Compound, Symmetry, Theory, Elastic tensor component C33 [GPa], Elastic tensor component C44 [GPa], Poisson's ratio from the Hill-averaged bulk and shear moduli, Longitudinal wave speed cL in a polycrystal [km s⁻¹], Transverse acoustic velocity vT in polycrystalline form [km s⁻¹], Elastic-constant Debye temperature TD [K]
Zr4WC4, I4/m, DFT-PBEsol, 433.6, 116.2, 0.225, 7.083, 4.221, 586.7